Computed values

WPtAu (P4/nmm) by HISS -> volume 16.0 Å³ per atom